Computed values

Measurements on unstrained Al2O3 (α, R-3c) find a band gap of 8.7 eV (single crystal). Within HSE, aluminum oxide (Al₂O₃) in R3m (ε_biax = -1.5% in the (0001) plane) is found to have a calculated band gap of 6.37 eV. magnesium indium chloride (MgInCl₃) in Pm3̄m was studied in HSE, where its calculated band gap equals 4.37 eV. Measurements on unstrained PtS2 (P-3m1) find a band gap of 0.95 eV (layer-type structure). Within HSE06+D3, 1T-PtS₂ (strained +3.38% in shear between [11̄00] and [0001]) is found to have a calculated band gap of 1.33 eV. Within HSE, Nb2MoPt in P4/mmm is found to have a calculated band gap of 0.00 eV. Cd1 Hg1 Se1 Te1 in R3m (ε_biax = +1% in the (0001) plane) was studied in r²SCAN, where its calculated band gap equals 0.00 eV. Cs2K2Cd2Te3Se in C2 was studied in HSE, where its calculated band gap equals 1.49 eV. Within GGA-PBEsol, NaGaIn2F6 in R-3m is found to have a calculated band gap of 3.07 eV. As2 In5 N2 P1 in R3m was studied in HISS, where its calculated band gap equals 0.00 eV.